Al₂O₄Zn spinel, under biaxial strain of +3.6% in the (111) plane, other dimensions fixed by HSE06 → calculated band gap 5.14 eV
Ga₂Se₂Te [I4₁md, #109], under biaxial strain of +0.75% in the (001) plane by HSE06 → calculated band gap 2.67 eV
CoNi₂Ti [P4/mmm, #123] by r2SCAN+SOC → calculated band gap 0.00 eV
I₄Li₂Mg [Cmmm, #65] by r²SCAN → calculated band gap 4.00 eV
ZrNi2Si2 [I4/mmm], +2% biaxial strain in the (001) plane by HSE06 → calculated band gap 0.00 eV
C₃₀H₁₈ [P2₁/c, #14], at p = 4 GPa by SCC-DFTB+LJ (tight binding) → calculated band gap 2.89 eV
La₂Mo₄O₁₅ [P2₁/c, #14], under biaxial strain of -0.5% in the (001) plane by GGA-PBEsol → calculated band gap 3.21 eV
Al₃As₂CuSe₂ [P4̄m2, #115] by SCAN+rVV10 → calculated band gap 1.33 eV
In₂N₅Sc₂Y [I4/mmm, #139] by HSE06 → calculated band gap 1.68 eV
CrN₄TiW₂ [P3m1, #156], under biaxial strain of -2.4% in the (0001) plane by GGA-PBEsol → calculated band gap 0.00 eV
ReTa₈ [I4/mmm, #139] by HSE12s → calculated band gap 0.00 eV
cubic NO2 [Im-3] by HSE06+D3(BJ) → calculated band gap 4.59 eV
Br₃CsNi [P6₃/mmc, #194] by mBEEF → calculated band gap 1.85 eV
AgAlGeO₄ [I4̄, #82], I4̄ ordering, 33% unlike pairs by HSE12s → calculated band gap 2.73 eV
Mn5Ga2Pb [I-4m2] by HSE06 (remark: not the ground state) → calculated band gap 0.00 eV
FeRu₂Ti₃ [P4/mmm, #123], at p = 6 GPa by GGA-PBEsol → calculated band gap 0.00 eV